Calculated properties

We ran r²SCAN on a Ga atom (bonded to 4 O; 3.83 Å from the defect) at an O vacancy (charge 0; the missing O was bonded to 2 Ga and 1 Zn; nearest metals Ga at 1.2 Å, Ga at 1.6 Å, Zn at 2.5 Å, Ga at 3.1 Å and Ga at 3.3 Å) in amorphous GaZnO_x (Ga/Zn = 5/1) (remark: not checked against measurements; a learned potential made the glass; with the core hole its sign may differ) and found that its Ga 1s binding energy shift without final-state effects, relative to the Ga average in the defect-free film is -0.38 eV and its initial-state chemical shift of the Ga 1s XPS binding energy from the same atom's defect-free value is -0.11 eV.